First-principles data

| compound | symmetry | theory | shear modulus [GPa] | Young's modulus [GPa] |
|---|---|---|---|---|
| HgZn2Si3As6 | C2, No. 5 | r²SCAN | 44 | 109 |
| TiFeCo | Imma, No. 74 | r²SCAN | 76 | 197 |
| Tl2AlCl9 | C222_1, No. 20 | r²SCAN | 2 | 6 |
| Tl2Cd13Te16 | P-4m2 | r²SCAN+rVV10 | 13 | 35 |